Computed values

| Crystal | System | Functional | Remark | Result |
|---|---|---|---|---|
| a-SiO₂ functionalized with OH at 4.1 groups/nm² | C atom (in a molecule with no bond to the surface; bonded to 2 H, N and C; one of 4 alike) of intact adsorbed Zr(NEtMe)4, coverage 0.69 × 10¹⁴ cm⁻² | PBEsol ΔSCF on r²SCAN+rVV10 geometries | its lab check passed, but had no case like this; one small patch, and a learned potential made the glass; the surface is metastable, as it has a lower form; at best metastable, as a reacted form is lower | C 1s binding energy (referenced to the vacuum level of the adsorbate-free surface, calibrated to one measured line) 290.87 eV |
| Si(100)-(2×1) with the dangling bond of every dimer atom saturated by one H | C atom (in COS; bonded to O and S, and to Si of the surface) of reacted COS (inserted into a surface Si-Si bond), coverage 0.85 × 10¹⁴ cm⁻² | PBEsol ΔSCF on r²SCAN+rVV10 geometries | its lab check passed, but had no case like this; other products may be lower; less sure, as electrons probably drifted into a level that the hole pulls down | C 1s binding energy (referenced to the vacuum level of the adsorbate-free surface, calibrated to one measured line) 291.15 eV |
| clean (0001) surface of ruthenium | C atom (bonded to 3 H and C) of intact adsorbed Si(nPr)Cl3, coverage 0.99 × 10¹⁴ cm⁻² | r²SCAN ΔSCF on r²SCAN+rVV10 geometries | its lab check passed, but had no case like this; at best metastable, as a reacted form is lower | C 1s XPS peak position on a Fermi-referenced binding-energy scale calibrated with one measured line 284.54 eV |
| hydroxylated (-111) face of monoclinic-phase HfO₂ bearing 2.3 terminal and 2.3 bridging OH groups per square nanometer | C atom (in C13H17Hf; bonded to 3 H and Hf) of the adsorbed product of the step O-H* + Hf(MeCp)2Me(OMe) → O-Hf(MeCp)2Me* + MeOH, coverage 0.76 × 10¹⁴ cm⁻² | PBEsol ΔSCF on r²SCAN+rVV10 geometries | its lab check passed, but had no case like this; the product may have lower forms | C 1s binding energy (referenced to the vacuum level of the adsorbate-free surface, calibrated to one measured line) 288.13 eV |
| clean (-111) face of ZrO₂ in the monoclinic phase | C atom (in C9H24HfN3; bonded to 3 H and N; one of 3 alike) of the adsorbed product of the step Hf(NEtMe)4 → Hf(NEtMe)3* + NEtMe*, coverage 0.75 × 10¹⁴ cm⁻² | r²SCAN ΔSCF on r²SCAN+rVV10 geometries | its lab check passed, but had no case like this; the product may have lower forms | C 1s binding energy (referenced to the vacuum level of the adsorbate-free surface, calibrated to one measured line) 290.57 eV |
| bare Cu(111) | C atom (bonded to 3 H and C) of intact adsorbed EtCOOH, coverage 1.14 per nm² | PBEsol ΔSCF on r²SCAN+rVV10 geometries | its lab check passed, but had no case like this; the hole is probably overscreened in this small cell; a charge-transfer final state, so the main line may lie higher | C 1s XPS peak position on a Fermi-referenced binding-energy scale calibrated with one measured line 285.82 eV |
| gaseous 2-butyne | C atom (bonded to 2 C; one of 2 alike), one molecule in free space | PBEsol ΔSCF on r²SCAN+rVV10 geometries | - | C 1s CEBE (vs. vacuum, calibrated to one measured line) 290.21 eV; C 1s BE shift from C with 4 bonded H neighbors in CH₄ vapor -0.63 eV |
| β-Si₃N₄ (0001) facet functionalized with NH₂ at 6.0/nm² and NH at 6.0/nm² | C atom (in C2F3O2, which has no bond to the surface; bonded to 2 O and C) of reacted CF3COOH (split into C2F3O2 (with no bond to the surface) and H (on N)), coverage 0.67 × 10¹⁴ cm⁻² | PBEsol ΔSCF on r²SCAN+rVV10 geometries | its lab check passed, but had no case like this; other products may be lower; less sure, as electrons probably drifted into a level that the hole pulls down | C 1s binding energy (referenced to the vacuum level of the adsorbate-free surface, calibrated to one measured line) 292.24 eV |
| bare (100) face of TiN | C atom (in C2H6N; bonded to 3 H and N; one of 2 alike) of reacted Sn(NMe2)4 (split into C6H18N3Sn (on Ti) and C2H6N (on Ti)), coverage 0.86 × 10¹⁴ cm⁻² | RPBE ΔSCF on r²SCAN+rVV10 geometries | its lab check passed, but had no case like this; other products may be lower | C 1s XPS peak position on a Fermi-referenced binding-energy scale calibrated with one measured line 285.88 eV |
| clean C54-TiSi₂(001) | C atom (in CH3; bonded to 3 H, and to Si and Ti of the surface) of reacted GaMe3 (split into C2H6Ga (on Si and Ti) and CH3 (on Si and Ti)), coverage 0.64 × 10¹⁴ cm⁻² | PBEsol ΔSCF on r²SCAN+rVV10 geometries | its lab check passed, but had no case like this; the thin slab distorts; the surface is metastable, as it has a lower form; other products may be lower | C 1s XPS peak position on a Fermi-referenced binding-energy scale calibrated with one measured line 284.44 eV |
| clean (100) surface of germanium with p(2×2) ordering of buckled dimers | C atom (in C2H5; bonded to 3 H and C) of reacted ZnEt2 (split into C2H5Zn (on Ge) and C2H5 (on Ge)), coverage 0.78 × 10¹⁴ cm⁻² | PBEsol ΔSCF on r²SCAN+rVV10 geometries | its lab check passed, but had no case like this; other products may be lower | C 1s binding energy (referenced to the vacuum level of the adsorbate-free surface, calibrated to one measured line) 289.39 eV |
| Mo(110), with half a layer of O in threefold hollows (2×1) | C atom (bonded to 2 O and C) of intact adsorbed tBuCOOH, coverage 0.89 per nm² | RPBE ΔSCF on r²SCAN+rVV10 geometries | its lab check passed, but had no case like this | C 1s XPS peak position on a Fermi-referenced binding-energy scale calibrated with one measured line 287.30 eV |
| hydroxylated α-Al₂O₃(0001) slab carrying 15.3 bridging OH groups per square nanometer of surface | C atom (in C3H8HfN; bonded to 3 H and N) of the adsorbed product of the step O-H* + (O)2Hf(NEtMe)2* → (O)3Hf(NEtMe)* + HNEtMe (earlier: Hf(NEtMe)4 binds at O-H and loses NEtMe as HNEtMe, then the grafted group loses NEtMe as HNEtMe to another O-H), coverage 0.73 × 10¹⁴ cm⁻² | HSE06 ΔSCF on r²SCAN+rVV10 geometries | its lab check passed, but had no case like this; the product may have lower forms | C 1s binding energy (referenced to the vacuum level of the adsorbate-free surface, calibrated to one measured line) 289.84 eV |
| 0.25 ML O(fcc)/Ir(111)-(2×2) | C atom (bonded to H and 2 C, and to O of the surface) of intact adsorbed benzene, coverage 0.98 × 10¹⁴ cm⁻² | r²SCAN ΔSCF on r²SCAN+rVV10 geometries | its lab check passed, but had no case like this; a bond of the surface opens | C 1s XPS peak position on a Fermi-referenced binding-energy scale calibrated with one measured line 285.38 eV |
| bare (110) face of RuAl | C atom (in C11H22HfN3; bonded to H and 2 C, and to Ru of the surface; one of 2 alike) of reacted HfCp(NMe2)3 (split into C11H22HfN3 (on Al and Ru) and H (on Ru)), coverage 1.00 × 10¹⁴ cm⁻² | PBEsol ΔSCF on r²SCAN+rVV10 geometries | its lab check passed, but had no case like this; other products may be lower | C 1s XPS peak position on a Fermi-referenced binding-energy scale calibrated with one measured line 284.09 eV |
| bare InP(110) | C atom (in C2H6N; bonded to 3 H and N; one of 2 alike) of the adsorbed product of the step SiMe3(NMe2) → SiMe3* + NMe2*, coverage 0.68 per nm² | HSE06 ΔSCF on r²SCAN+rVV10 geometries | its lab check passed, but had no case like this; the product may have lower forms | C 1s binding energy (referenced to the vacuum level of the adsorbate-free surface, calibrated to one measured line) 289.54 eV |